{"formula": "W-for-Ir substitution at the Σ5 (310)[001] symmetric tilt grain boundary in IrAl of CsCl type", "case": "substituting for Ir 1.3 Å from the boundary plane, one solute atom per 0.85 nm²", "xc": "r²SCAN", "remark": "not checked against measurements", "segregation energy from a substitutional site in bulk IrAl (negative if bound) [eV]": 0.29}